DFT results

Task: estimate the ωB97M-V//ωB97X-D3(BJ) result for gaseous La(CF3)2 (name: bis(trifluoromethyl)lanthanum).
Answer: La-centred 6s character of the orbital holding the additional electron in the structurally rearranged anion 43 %, La-centred 5d character of the orbital holding the additional electron in the structurally rearranged anion 40 %, proportion of the rearranged anion's extra-electron orbital not accounted for by shells occupied in the isolated atoms 16 % and root-mean-square (RMS) radius of the attached electron's orbital in the structurally rearranged anion 2.4 Å

Task: estimate the r2SCAN-D4/SMD//B3LYP-D4 result for HF-induced splitting of Ti(OH)3-OTi(OH)3 (TiO2 model cluster) at its Ti–O bond under aqueous conditions (3 further explicit waters, etchant at 1 mol/L, a path on which the metal first binds the new group) (remark: this method missed its lab check; the metal has fewer neighbors than in many solids, so may react far more easily than its film; the metal may hold too few waters; ωB97M-V's barriers on metals are below measured ones; forms with a further bridge, which can be much lower, were left out).
Answer: activation free energy at 25 °C (largest rise from the reactants or any earlier minimum) 42.7 kJ mol⁻¹ and log10 of the pseudo-first-order Eyring rate constant per bond in s⁻¹ at 25 °C and 1 mol/L etchant 5.3

Task: estimate the scalar-relativistic r2SCAN result for the lithium–sulfur neutral-atom pair in isolation (lowest electronic state found).
Answer: HOMO energy at 0.25 Å -4.47 eV, HOMO energy at 0.3 Å -6.67 eV, HOMO energy at 0.35 Å -6.79 eV, HOMO energy at 0.4 Å -6.43 eV, HOMO energy at 0.45 Å -6.00 eV and HOMO energy at 0.5 Å -5.62 eV

Task: estimate the HISS + transition-state theory with a kT/h prefactor result for an N vacancy near the interface of Si3N4 on the polar faces of GaN (1.8 Å into the amorphous Si3N4 from interface 2, the N face, (000-1), of GaN against Si3N4, total charge +2, reaction: H in the N vacancy → the vacancy + H on a nearby anion) (remark: one path at one site in one model; not checked against measurements).
Answer: order of magnitude, log10(k/s⁻¹), of the forward rate with zero-point vibrational energy correction at 125 °C -27.7, order of magnitude, log10(k/s⁻¹), of the forward rate with zero-point vibrational energy correction at 400 °C -10.9, base-10 logarithm of the reverse rate constant (s⁻¹) including zero-point energy at 125 °C -3.0 and base-10 logarithm of the reverse rate constant (s⁻¹) including zero-point energy at 400 °C 3.7

Q: What does hybrid DFT (HSE06) give for a Si atom (bonded to 2 O at 1.63 to 1.64 Å and 2 Si at 2.34 to 2.37 Å; 0.5 Å into the Si from the Si/SiO2 interface at the channel's lower face) in a stack of HfO2/SiO2 on Si(001) (model 2) (remark: one small model of the interface)?
A: The q_IAO(Si) in the ground state is 1.10 e.

Q: What does CCSD(T)//ωB97X-D3(BJ) give for the gas-phase DEA pathway of BCl(OH2) with BCl⁻ as the ionic fragment and H2O as the neutral fragment (remark: not checked against measurements)?
A: The thermodynamic energy threshold E_thr at 0 K is 0.22 eV.

Q: What does HSE06-D3(BJ)//r2SCAN+rVV10 give for the etch step (*N)3Si(NH2) + HF(g) + H2O(g) → (*N)3SiF + H2O(g) + NH3(g) (HF replacing NH2, with H2O as the proton's relay) on NH2/NH-terminated a-Si3N4 (4.3 NH2 nm⁻², 4.3 NH nm⁻²) (at the Si that starts bonded to N at 1.72, N at 1.75, N at 1.77 and N at 1.77 Å, whose 1.72 Å bond breaks, 1.16 nm² cell) (remark: not checked against measurements; one patch of a glass that a learned potential made; one site of one small amorphous model; the surface is metastable, as it has a lower form)?
A: The co-adsorption energy of the two reactant molecules (negative if bound) is -1.60 eV.

Q: What does r2SCAN-D4//ωB97X-D3(BJ) give for the gas-phase dissociative ionization e⁻ + H2S → SH + H⁺ + 2 e⁻ (remark: not checked against measurements)?
A: The thermodynamic energy threshold E_thr at 0 K is 17.37 eV.

Task: estimate the DFT (r2SCAN) result for Y_Hf in ZrHfO4 (#4) (an ordered alloy).
Answer: yttrium Bader net charge at a total defect charge of +1 2.23 e and yttrium Bader net charge at a total defect charge of -1 2.25 e

Q: What does r2SCAN+rVV10 give for a free-standing (100) film of 6 cation layers cut from θ (C2/m) Al2O3 (indexed on a 11.8 × 2.9 × 5.6 Å cell, 2×1 cell, with 3 HF taken up on each face per 33 Å² cell) (remark: the same calculation in HSE06 missed its lab check; some molecules are loosely bound and turn easily; sensitive to the arrangement of H; the k-mesh can miss a band edge)?
A: The mean bulk-based ionization potential (IP) of the top and bottom surfaces is 8.05 eV.

Task: estimate the DFT (r2SCAN) result for an O atom (bonded to 1 Ga and 2 Zn at 1.83 to 2.00 Å) in amorphous In-Ga-Zn-O (In:Ga:Zn = 1:2:1) (defect-free, quenched sample 4) (remark: such values missed their lab check; a learned potential made the glass).
Answer: ¹⁷O QCC (C_Q) 4.03 MHz and electric field gradient asymmetry parameter 0.79

Q: What does RPBE-D3//r2SCAN+rVV10 give for atomic H adsorbed on GaAs(100)-(2×2), ending in As-S pairs (coverage 0.78 per nm²) (remark: not checked against measurements; a bond of the surface opens)?
A: The E_slab+ads − E_slab − E_ads,free is -1.85 eV and the binding energy relative to ½ H2 (negative = more stable than ½ H2) is 0.44 eV.

Q: What does PBEsol on r2SCAN geometries give for one impact of a neutral 4 eV Xe atom on bare (111) face of Pt (incident at 45° from the normal, on a line that passes 1.69 Å from Pt at the top and 0.41 Å from Pt at the top, slab at 0 K, at the moment of the greatest force on the projectile) (remark: not checked against measurements; one trajectory, not a mean)?
A: The potential energy change ΔE_pot from the resting slab and far-off projectile is 1.01 eV.

Q: What does r2SCAN+rVV10 give for an N atom (in C6H16NSi; bonded to 2 C and Si) of reacted SiH3(NiPr2) (split into C6H16NSi (on Cu) and H (on Cu)) on Cu(111) (clean surface) (coverage 1.14 per nm²) (remark: other products may be lower)?
A: The N-C bond length (min) is 1.46 Å, the maximum N–C bond length is 1.47 Å, the N–Si bond length is 1.72 Å and the height along the surface normal, measured from the adsorbate-free slab's topmost heavy atom is 3.3 Å.

Q: What does r2SCAN+rVV10 give for a single Ir adatom at an Ta-substituted B-type step of Ir(111), with every second edge atom replaced by Ta (remark: this method missed its lab check on metal adatoms; the added element's arrangement is assumed)?
A: The energy change on adsorbing a free atom at the step's foot (negative if bound) is -6.873 eV.

Q: What does HSE06-D3(BJ)//r2SCAN+rVV10 give for a neutral As atom on Ge's site in H-terminated Ge(001)-(2×1) (1.28 nm² cell) (remark: r2SCAN+rVV10 missed its lab check)?
A: The E_seg, 9th → 1st (outermost) layer (negative if favorable) is 0.09 eV, the segregation energy from the ninth to the second atomic layer, negative if favourable is -0.17 eV, the energy of the atom in the third layer between the dimer rows relative to the ninth layer is 0.00 eV, the E_seg, 9th → 3rd layer, under a dimer row (negative if favorable) is -0.17 eV, the segregation energy from layer 9 to layer 4 (between dimer rows), negative if favorable is 0.00 eV and the segregation energy from the ninth to the fourth atomic layer (under a dimer row), negative if favourable is -0.08 eV.

Task: estimate the PBEsol + Kubo-Greenwood result for randomly placed F atoms on Ir sites in IrAl (Pm-3m) (2.8 per 100 lattice sites, or 6% of the Ir sites, atoms at rest, averaged over directions) (remark: not checked against measurements; spin-orbit coupling, which is left out, would probably raise it; many defects may have changed form on relaxing).
Answer: residual resistivity ρ_0 58.2 micro-ohm cm and concentration-normalised residual resistivity of the defects 21 μΩ cm per % of sites

Task: estimate the optB88-vdW//r2SCAN+rVV10 result for the reaction PhSH → SPh* + H* (by S-H scission; PhSH = benzenethiol) on amorphous HfO2 surface with an OH density of 6.7 nm⁻² (1.19 nm² cell) (remark: not checked against measurements; one patch of a glass that a learned potential made).
Answer: E(adsorbed products) − E(separated reactants) -1.01 eV

Task: estimate the PBEsol (partly with r2SCAN force constants) + T-matrix and Boltzmann transport result for interstitial Fe in wurtzite AlN (P63mc) (charge +1, 3 unpaired electrons, no free-carrier scattering, 1e20 defects/cm³) (remark: the same calculation in r2SCAN missed its lab check on dopants that give free carriers; the defect's scattering is probably a little low; leaves out scattering by the defect's spin or reorientation).
Answer: mean phonon relaxation rate due to defect scattering at 2 THz 1.2 ns⁻¹, mean phonon relaxation rate due to defect scattering at 3 THz 9.1 ns⁻¹, mean phonon relaxation rate due to defect scattering at 4 THz 69 ns⁻¹, mean phonon relaxation rate due to defect scattering at 6 THz 180 ns⁻¹, mean phonon relaxation rate due to defect scattering at 8 THz 120 ns⁻¹ and mean phonon relaxation rate due to defect scattering at 12 THz 120 ns⁻¹

Task: estimate the transition-state theory with Eckart tunneling on PW6B95-D3(BJ)//ωB97X-D3(BJ) result for the metathesis reaction ZrCl4 + SiH(CH3)3 → ZrHCl3 + SiCl(CH3)3 in the gas phase (remark: not checked against measurements).
Answer: log10(k_∞/cm³ molecule⁻¹ s⁻¹) at 100 °C -26.8, log10(k_∞/cm³ molecule⁻¹ s⁻¹) at 200 °C -24.2, log10(k_∞/cm³ molecule⁻¹ s⁻¹) at 300 °C -22.5 and log10(k_∞/cm³ molecule⁻¹ s⁻¹) at 400 °C -21.3

Task: estimate the RPBE result for an isolated Mo adatom on 2 ML of pseudomorphic Ru on Rh(111) (remark: the same calculation in r2SCAN+rVV10 missed its lab check on metal adatoms; the added element's arrangement is assumed).
Answer: adatom adsorption energy, E_ads = E(slab+atom) − E(slab) − E(atom) -4.611 eV

Task: estimate the r2SCAN ΔSCF on r2SCAN+rVV10 geometries result for an N atom (in H3N2Ru; bonded to 2 H, N and Ru) of the adsorbed product of the step O-Ru(C5H5)* + N2H4 → O-Ru(NHNH2)* + CpH (earlier: RuCp2 binds at O-H and loses Cp as CpH) on α-cristobalite SiO2(101) with 4.9 single silanols per nm² (coverage 0.61 per nm²) (remark: not checked against measurements; the product may have lower forms).
Answer: N 1s binding energy minus that of N bonded to 2 H and N in gaseous N2H4 1.43 eV, N 1s BE shift due to initial-state effects (ref. N bound to 2 H and N in N2H4 vapour) 3.27 eV and final-state contribution to the N 1s core-level shift relative to N bonded to 2 H and N in gas-phase N2H4 -1.84 eV

Q: What does transition-state theory on RPBE//r2SCAN+rVV10 give for the reaction O-HfCl3* + H2O → O-HfCl2(OH)* + HCl (co-reactant's ligand exchange; following O-H* + HfCl4 → O-HfCl3* + HCl; the grafted Hf is bonded to two O and one OH of the surface) on hydroxylated monoclinic ZrO2(001), with 7.5 bridging OH per nm² (1.07 nm² cell) (remark: r2SCAN+rVV10 missed its lab check on barriers; a higher saddle may lie on the way; a lower path may exist; other bonds change too; the barrier may be largely the molecule's release from another site; the products lie above the transition state)?
A: The common logarithm of the barrier-crossing frequency per free site, in s⁻¹, from the gas at 1 Torr and 200 °C is -8.1, the common logarithm of the barrier-crossing frequency per free site, in s⁻¹, from the gas at 1 Torr and 300 °C is -6.6, the common logarithm of the barrier-crossing frequency per free site, in s⁻¹, from the gas at 1 Torr and 400 °C is -5.5, the lg(k/s⁻¹), adsorbed state → TS, at 100 °C is -4.6, the lg(k/s⁻¹), adsorbed state → TS, at 200 °C is -1.1 and the lg(k/s⁻¹), adsorbed state → TS, at 300 °C is 1.2.

Q: What does optB88-vdW//rev-vdW-DF2 give for RuHOF3 adsorbed on Ru(0001) (remark: the same calculation in rev-vdW-DF2 missed its lab check)?
A: The E_f (vs. Ru(s), HF(g), H2O(g), H2(g)) is -0.42 eV.

Task: estimate the DFT (r2SCAN) result for Cu_i in cubic BN.
Answer: closest copper–nitrogen distance, charge state +2 1.71 Å, closest copper–nitrogen distance, charge state +1 1.76 Å and closest copper–boron distance, charge state -1 1.71 Å

Task: estimate the r2SCAN+rVV10 result for Ba_W in 2H-WS2 (#194) (remark: this charge state isn't settled).
Answer: barium Bader net charge at a total defect charge of 0 1.18 e, barium Bader net charge at a total defect charge of -2 1.10 e and barium Bader net charge at a total defect charge of -3 1.07 e

Q: What does DFT (PBEsol) give for the band of the umbrella of CH3 bonded to N (3 modes per cell) at the reacting site after the step O-H* + Hf(NEtMe)4 → O-Hf(NEtMe)3* + HNEtMe on Si(100)-(2×1):H,OH (one of each per dimer, OH at the same end of every dimer in a row) (1.2 nm² cell) (remark: not checked against measurements; the product may have lower forms; rough, from few k-points)?
A: The integrated IR absorption intensity per cell, summed over both in-plane polarisations is 22 km/mol.

Task: estimate the r2SCAN+rVV10 result for monolayer puckered SnS (free-standing) containing Zn_Sn (remark: depends on the cell's size; the carrier is lower when delocalised; one charge is never the lowest in HSE06 (negative U); an unsure charge correction; such values missed their lab check).
Answer: (+2/+1) charge transition level above the VBM -0.11 eV, (+2/+1) charge transition level below the CBM 1.98 eV and (+2/+1) charge transition level relative to the vacuum level -5.06 eV

Task: estimate the DFT (r2SCAN) result for P_i diffusion in zinc-blende SiGe (an ordered alloy, path: the lowest for long-range travel, charge +1) (remark: a rival form or path lies close; not checked against measurements).
Answer: migration barrier at a hydrostatic volumetric strain of -1.5% 0.440 eV, migration barrier at a hydrostatic volumetric strain of +1.5% 0.494 eV, migration energy at -2% biaxial strain in the (001) plane for the most favorable orientation 0.571 eV, migration energy at +2% biaxial strain in the (001) plane for the most favorable orientation 0.607 eV, lowest migration barrier over all orientations with uniaxial stress along [110] giving -1% strain 0.449 eV and lowest migration barrier over all orientations with uniaxial stress along [110] giving +1% strain 0.445 eV

Q: What does HSE06 (partly with r2SCAN force constants) + T-matrix and Boltzmann transport give for Cu on Ge's site in diamond-cubic Ge (Fd-3m) (charge -3, no free-carrier scattering, 1e20 defects/cm³) (remark: the same calculation in r2SCAN missed its lab check on dopants that give free carriers; from a small supercell, whose images affect the defect strongly)?
A: The κ_L reduction at 300 K is 38 % and the additional thermal resistivity at 300 K is 9.3 m K/kW.

Q: What does hybrid DFT (HSE06) give for an O vacancy with added S near the interface of amorphous Al2O3 on amorphous InGaZnO4 (0.6 Å into the amorphous Al2O3 from interface 1) (remark: one site in one model; its depth differs with its charge)?
A: The spin-only total magnetic moment of the supercell, charge state +4 is 0.00 μB, the closest-neighbor bond length of the S atom, to O, charge state +4 is 1.522 Å and the IAO charge of the S atom, charge state +4 is 1.04 e.

Q: What does r2SCAN+rVV10 give for rutile-phase TiO2 containing 2 Al in place of Ti and 1 vacant O site per 8 formula units (lowest arrangement found, (001) film at 0% biaxial strain, space group Cm) (remark: not checked against measurements)?
A: The strain energy referenced to the fully relaxed, stress-free cell is 0.0 meV per formula unit and the average in-plane stress σ_avg (> 0 for tension) is 0.0 GPa.